Simulation summary

Calculations on a Zn atom (with a share of the trapped electrons; neighbours O at 2.00, 2.08 and 2.18 Å; nearest metal Ga at 2.51 Å; 2.6 Å from the defect) at interstitial H (charge -1; as a hydroxyl; nearest metals Ga at 2.4 Å, Ga at 2.6 Å, Zn at 2.6 Å, Ga at 2.7 Å and Zn at 2.9 Å) in amorphous GaZnO_x (Ga/Zn = 5/1) with r2SCAN meta-GGA (remark: a learned potential made the glass; metals trap two of the electrons; includes a lasting rearrangement of the glass) yield a gain of s electrons in the atom's sphere (relative to the same atom without the defect) of 0.07.
With r2SCAN meta-GGA, we obtain for an In atom (with a share of the trapped electrons; neighbours O at 2.08, 2.15, 2.19 and 2.35 Å; nearest metal In at 2.93 Å; 2.26 Å from the defect) at interstitial H (charge -1; as a hydroxyl; nearest metals Zn at 2.2 Å, In at 2.3 Å, In at 2.4 Å, In at 2.6 Å and Zn at 2.7 Å) in amorphous In-Zn oxide (In:Zn = 2:1) (remark: a learned potential made the glass; it may ionize in a larger cell; metals trap two of the electrons, and in HSE06 such forms are almost never as stable as charge +1; includes a lasting rearrangement of the glass) a gain of s electrons in the atom's sphere (relative to the same atom without the defect) of 0.18.